First-principles data

Compound  System  Method  Remark  log10 of the uptake rate ratio of Ru(0001) to SiO2 at 150 °C
bare Ru(0001) versus amorphous SiO2 with 4.1 OH per nm²  initial uptake of tricarbonyl(trimethylenemethane)ruthenium after the inhibitor 2,2,6,6-tetramethyl-3,5-heptanedione (enol) (100 Pa; a full layer wherever it stays), precursor at 10 Pa  transition-state theory on r2SCAN+rVV10 (no better than guessing on published processes)  this method missed its lab check on sticking probabilities; first steps on ideal surfaces, not a film's selectivity; one patch of a glass that a learned potential made; the reference surface relaxed to a lower form; the slab has a lower form; this approach missed its lab check on selectivity; uptake on Ru(0001) is rough; uptake on SiO2 is rough  -16.7